DFT results

Calculations on Ba2CaO2Cl2 (I4/mmm) with r²SCAN yield an electron mass (in the ab plane) of 0.47 m_e and an electron mass (along c) of 0.75 m_e. With r2SCAN+rVV10, we obtain for PbCs2IBrCl2 (I4mm, tetragonal) an electron mass (in the ab plane) of 0.29 m_e and an electron mass (along c) of 2.7 m_e. With r2SCAN+rVV10, we obtain for Bi4ScPaSr2 (P2/m, monoclinic) an electron mass (at 4° from [101]) of 0.88 m_e, an electron mass (along b) of 0.95 m_e and an electron mass (at 7° from [10−1]) of 3.6 m_e. With r²SCAN, we obtain for K3Sm(BO3)2 (Pnma) an electron mass (along b) of 0.50 m_e, an electron mass (along c) of 0.60 m_e and an electron mass (along a) of 0.63 m_e. With r2SCAN+rVV10, we obtain for C10H24GaN3 (P-1) an electron mass (at 20° from a) of 1.1 m_e, an electron mass (at 4° from b) of 1.5 m_e and an electron mass (at 5° from the normal to the ab plane) of 3.2 m_e. Calculations on V3RhO9 (C2/c, monoclinic) with r²SCAN yield an electron mass (at 5° from [10−1]) of 0.85 m_e, an electron mass (along b) of 1.4 m_e and an electron mass (at 18° from [101]) of 2.1 m_e. With r2SCAN+rVV10, we obtain for K4HCl3 (Cmmm, orthorhombic) an electron mass (along c) of 0.68 m_e, an electron mass (along a) of 0.95 m_e and an electron mass (along b) of 1.5 m_e. Calculations on TeO3 (Pnna, orthorhombic) with r²SCAN yield an electron mass (along c) of 0.40 m_e, an electron mass (along a) of 0.45 m_e and an electron mass (along b) of 0.54 m_e.